First-principles data

TaNiSi in R-3m / MS-B86bl / D(E) averaged from about 0.2 eV below to about 0.2 eV above EF 0.527 states/eV per atom